First-principles data

1. titanium disilicide (Fddd, No. 70), free-standing (001) slab, 2.98 nm thick,, a < b < c setting, 14 atomic layers thick, ordered N adlayer of 5.1 atoms/nm² on the top surface, T = 300 K, transport along [1-10], projected onto atomic spheres: DFT (r2SCAN) (remark: magnetic here, unlike the bulk, perhaps spuriously; functionals differ widely on its moments) share of the ballistic conductance (layer 12 from the top, Ti/Si) 6.2 %, share of the ballistic conductance (layer 13 from the top, Ti/Si) 5.7 %, share of the ballistic conductance (layer 14 from the top, Ti/Si) 10.2 %
2. amorphous InGaZnO_x (In/Ga/Zn molar ratio 2/3/1), In atom (bonded to 5 O; 2.82 Å from the defect) at interstitial H (charge -1; as a hydroxyl; nearest metals Zn at 2.4 Å, In at 2.5 Å, In at 2.5 Å, Ga at 2.7 Å and Ga at 2.7 Å): HSE06 on r2SCAN geometries (remark: such values missed their lab check, which had only other elements; a learned potential made the glass; metals trap two of the electrons, and in HSE06 such forms are almost never as stable as charge +1) quadrupole coupling C_Q of ¹¹⁵In 175 MHz
3. O-covered Mo(110) (0.50 ML, threefold sites, 2×1), C atom (bonded to 2 H, O and C; C-O 1.44 Å, C-C 1.51 Å; one of 2 alike) of intact adsorbed Si(OEt)4, coverage 0.89 × 10¹⁴ cm⁻²: r2SCAN ΔSCF on r2SCAN+rVV10 geometries (remark: not checked against measurements; at best metastable, as a reacted form is lower; the hole is probably overscreened in this small cell) core-level C 1s binding-energy shift (relative to C bonded to 2 H, O and C in gaseous Si(OEt)4, after adding the adsorbate-free surface's work function) -0.05 eV, final-state (screening) part of the C 1s shift (relative to C bonded to 2 H, O and C in gaseous Si(OEt)4, after adding the adsorbate-free surface's work function) -1.32 eV
4. α-quartz SiO2(0001) with 9.7 geminal silanols per nm², reaction O-H* + Si2Cl6 → O-Si(SiCl3)Cl2* + HCl (first ligand exchange; SiCl3 = trichlorosilyl), 1.44 nm² cell: r2SCAN+rVV10 (remark: the saddle covers only part of the step) H-Cl distance at the transition state (a bond that the reaction forms) 2.35 Å, Si-O distance at the transition state (a bond that the reaction forms) 1.74 Å, H-O distance at the transition state (a bond that the reaction forms) 1.06 Å, O-H distance at the transition state (a bond that the reaction breaks, shorter of two) 0.99 Å, O-H distance at the transition state (a bond that the reaction breaks, longer of two) 1.44 Å, Si-Cl distance at the transition state (a bond that the reaction breaks) 2.24 Å
5. the aqueous equilibrium [Co(C2O4)(H2O)4]⁺ ⇌ [Co(C2O4)(OH)(H2O)3] + H⁺, ligand, in any protonation state: oxalate: r2SCAN-D4/SMD//B3LYP-D4 with 12 explicit outer waters (remark: the same calculation in ωB97M-V/SMD missed its lab check; the method's mean absolute error on like measurements is 2.6 log units) pKa at 25 °C 4.1
6. α-aluminum oxide, F–N defect pair (F_O–N_O), charge -1, spin 1/2, about C1 symmetry, nucleus: F with 3 Al at 1.75 to 2.10 Å, part of the defect, 2.41 Å from the atom with the most spin: hybrid DFT (HSE06) (remark: this charge is never the stable one; in a test radical the isotropic part was over 25% off the all-electron value) isotropic ¹⁹F hyperfine coupling a 1853 MHz, axial ¹⁹F hyperfine coupling b (A∥ = a + 2b) 95.3 MHz
7. hydroxylated monoclinic HfO2 (-111) facet with 2.3 terminal OH and 2.3 μ-OH groups per nm², W atom (bonded to 4 N, and to O of the surface) of intact adsorbed W(NtBu)2(NMe2)2, coverage 0.57 × 10¹⁴ cm⁻²: PBEsol ΔSCF on r2SCAN+rVV10 geometries (remark: not checked against measurements; at best metastable, as a reacted form is lower; less sure for a transition metal in a compound) core-level W 4f7/2 binding-energy shift (relative to W bonded to 4 N in gaseous W(NtBu)2(NMe2)2) 0.34 eV
8. a-InZnO (In:Zn = 1:5), O atom (bonded to 4 Zn; 3.76 Å from the defect) at an O vacancy holding two H (charge +2; as one H on metal and a hydroxyl; the missing O was bonded to 4 Zn; nearest metals Zn at 1.9 Å, Zn at 2.0 Å, Zn at 2.2 Å, Zn at 2.4 Å and Zn at 2.7 Å): DFT (r2SCAN) (remark: not checked against measurements; a learned potential made the glass; without the cell's charged background, about 0.2 eV higher per unit of positive charge; with the core hole its sign may differ) initial-state O 1s binding-energy shift (relative to its element's mean in the defect-free film) 0.20 eV, initial-state O 1s binding-energy shift (relative to the same atom without the defect) 0.24 eV
9. wurtzite gallium(III) nitride (P63mc, No. 186), Mn–S defect pair (Mn_Ga–S_N), charge +1, spin 2, about Cs symmetry, nucleus: Ga with 4 N at 1.93 to 1.96 Å, 2.95 Å from the atom with the most spin: r2SCAN on HSE06 geometries quadrupole coupling eQVzz/h of ⁶⁹Ga -7.12 MHz, net spin on the atom (in its Voronoi cell) 0.007 electrons
10. a-InGaO (In:Ga = 1:5), Ga atom (bonded to 4 O; 3.17 Å from the defect) at an O vacancy (charge 0; the missing O was bonded to 3 Ga; nearest metals Ga at 1.4 Å, Ga at 1.6 Å, Ga at 2.8 Å, Ga at 3.2 Å and Ga at 3.4 Å): HSE06 on r2SCAN geometries (remark: such values missed their lab check; a learned potential made the glass) quadrupole coupling C_Q of ⁷¹Ga -17.6 MHz
11. CCHCHCCO/Pt(111) adsorption system: optB88-vdW//rev-vdW-DF2 (remark: the same calculation in rev-vdW-DF2 missed its lab check) formation energy (against CH4(g), H2O(g) and H2(g)) 6.00 eV
12. the reaction Al(CH3CH(CH2)CH3)2(CH3)* → Al(CH3CH(CH2)CH3)(CH3)* + CH3CH(CH2)CH3* on Al-terminated D023-ZrAl3(110): RPBE//rev-vdW-DF2 (remark: this method puts whole depositions too far uphill) reaction energy (each species adsorbed separately) -0.33 eV
13. SiBr2Cl(ads) → SiBrCl(ads) + Br(ads) on Si-terminated Mo5Si3(110): harmonic transition-state theory on rev-vdW-DF2 (remark: this method missed its lab check on barriers; the saddle has no imaginary mode on a rigid slab; the saddle is mainly another motion than the bond's breaking) log10 of the forward rate constant in s⁻¹ (200 °C) 10.5, log10 of the forward rate constant in s⁻¹ (300 °C) 10.8, log10 of the forward rate constant in s⁻¹ (400 °C) 11.1, log10 of the backward rate constant in s⁻¹ (300 °C, per site at unit coverages) 1.8
14. β-silicon nitride, Re-on-Si substitution (Re_Si), charge +2, spin 1/2, about Cs symmetry, nucleus: Si with 4 N at 1.70 to 1.80 Å, 3.09 Å from the atom with the most spin, mean of 2 alike: hybrid DFT (HSE06) (remark: the isotropic part lacks core polarization) isotropic ²⁹Si hyperfine coupling a -24.1 MHz, axial ²⁹Si hyperfine coupling b (A∥ = a + 2b) -1.86 MHz
15. Pt at the Σ11 (113)[1-10] symmetric tilt grain boundary of fcc Ir, solute on the Ir site 2.3 Å away from the interface plane, boundary area of 0.86 nm² per solute atom: DFT (r2SCAN) (remark: this method missed its lab check) segregation energy from a substitutional site in bulk Ir (negative if bound) 0.01 eV
16. Al(CH3)2Cl* → Al(CH3)2* + Cl* on Al3Ta(110), Al-terminated, 8.6 CH3O nm⁻² precoverage, A = 1.4 nm²: RPBE//rev-vdW-DF2 (remark: an adsorbed state may be short-lived; the layer has a lower arrangement that the search missed; the saddle has no imaginary mode on a rigid slab; the surface itself rearranges; the layer rearranges into a higher form than its reference, and a lower one may exist; the reactant is unbound in this method, so this means little) activation barrier from the adsorbed reactant 3.81 eV
17. short-circuited Pt/o-Hf0.5Zr0.5O2/Pt heterostructure (polar Pca2_1 phase, all layers (111)-oriented), 6 cation planes thick, ordered alloy, fcc Pt strained to fit the film, abrupt single-domain model, polarization counted from cubic fluorite, with Nb in place of all the outermost cations and 1/2 O added for each outermost cation at its top interface, polarized away from the top interface: r2SCAN+rVV10 (remark: the same calculation in HSE06 missed its lab check; an electrode reconstructed) electron barrier (interface that the polarization points away from) 1.92 eV, electron barrier (interface that the polarization points toward) 2.41 eV, hole barrier (interface that the polarization points away from) 2.63 eV, hole barrier (interface that the polarization points toward) 2.14 eV
18. lone H2 molecule on pristine, unsupported monolayer 1H-WS2: r2SCAN+rVV10 (remark: r2SCAN+rVV10 missed its lab check on the few such cases measured) adsorption energy (in its physisorption well, negative if bound) -0.034 eV
19. wet-etch step in which aqueous F⁻ breaks the Ge-O bond of the GeO2 cluster model Ge(OH)3-OGe(OH)3, 6 additional explicit water molecules, 1 M etchant, associative pathway, not the lowest path found: PBE0-D3(BJ)/SMD//B3LYP-D4 (remark: this method missed its lab check) Gibbs energy barrier at 25 °C (largest rise from the reactants or any minimum reached first) 55.5 kJ/mol
20. rock-salt magnesia, Ga–Ga defect pair (Ga_Mg–Ga_Mg), charge -1, spin 1/2, about C2h symmetry, nucleus: Mg with 6 O at 2.01 to 2.12 Å, 4.45 Å from the atom with the most spin, mean of 2 alike: hybrid DFT (HSE06) (remark: this charge is never the stable one; the isotropic part lacks core polarization) isotropic ²⁵Mg hyperfine coupling a -2.68 MHz, axial ²⁵Mg hyperfine coupling b (A∥ = a + 2b) -0.25 MHz
21. hydroxylated rutile SnO2(110) with 4.7 terminal and 4.7 bridging OH groups per nm², reaction O-H* + Sn(OtBu)4 → O-Sn(OtBu)3* + tBuOH (first ligand exchange), surface supercell of 1.29 nm²: RPBE//r2SCAN+rVV10 (remark: r2SCAN+rVV10 missed its lab check on barriers; no saddle was found; sensitive to the slab's thickness; the path ends above the lowest product, and the step's own rise may be far lower) overall barrier (largest rise from any state to a later one, desorption included) 2.00 eV
22. B-Nb2O5 (C2/c), interstitial W: r2SCAN with HSE06 band edges (remark: a lower state may be missing; spin-orbit coupling matters here, and is left out; less sure for a partly filled d or f shell; the host's gap is unsure; the guest may have taken a host atom's site) transition level above valence band (+4/+2) 3.18 eV, transition level below conduction band (+4/+2) 0.88 eV
23. the first transition state in the aqueous cleavage of the Si-O bond of Si(NH2)(OH)2-OSiH3 (a cluster model of silicon oxynitride) by water (helped by NH3), 3 further explicit waters, etchant at 1 mol/L, associative path; at this point: Si-O forms and H transfer: B3LYP-D4/C-PCM Si-O distance (bond to the leaving group) 1.640 Å, magnitude of the imaginary frequency 149 cm-1, Si-O distance (forming bond) 2.261 Å, angle between the forming bond and the bond to the leaving group 87 degrees
24. dititanium nitride (P42/mnm, No. 136), B bound to the N vacancy: PBEsol on rescaled r2SCAN geometries (remark: not checked against measurements) log10 of the vacancies per host atom needed to trap half of the B (100 °C) -25.1, log10 of the vacancies per host atom needed to trap half of the B (400 °C) -13.9, log10 of the vacancies per host atom needed to trap half of the B (800 °C) -8.7